{"formula": "C1 W2", "sg": "P-31m, no. 162", "case": "Ti_W, 1 in 18", "xc": "PET-OMat-S (machine-learned potential)", "substitution energy [eV]": -1.70}
{"formula": "Au2 Ga1 La2", "sg": "P4/mbm, no. 127", "xc": "HSE06", "density of states within about 0.4 eV of the Fermi level [states/eV per atom]": 0.577}
{"formula": "tetragonal scheelite BiVO4", "case": "Ru_V, 1 in 4", "xc": "AM05+U", "remark": "doubtful: the moment doesn't fit the electron count, so bands are partly filled on this k-mesh", "net spin moment of the cell [μB]": 1.666, "largest spin moment on one atom [μB]": 0.999}
{"formula": "(11-20) Ge1 Pt1 Zr1 surface", "sg": "P63mc, no. 186", "case": "8.6 Å film", "xc": "PBEsol", "work function [eV]": 4.54}
{"formula": "Ag1 In1 S3 Ti1", "sg": "Cmcm, no. 63", "xc": "LDA", "remark": "doubtful: it includes the strain energy of another functional's geometry", "energy of formation [eV/atom]": -0.88}
{"formula": "ordered Y3Ta0.5Nb0.5O7", "sg": "C2/m, no. 12", "xc": "HSE06", "lattice constant a [Å]": 10.47, "lattice constant b [Å]": 7.400, "lattice constant c [Å]": 7.453}
{"formula": "(100) In5 Sr1 surface", "sg": "Cmmm, no. 65", "case": "9.4 Å film", "xc": "HISS", "theoretical band gap [eV]": 0.00}
{"formula": "As1 C1 Zr3", "sg": "Cmcm, no. 63", "xc": "r2SCAN+rVV10", "volume [Å³/atom]": 17.2}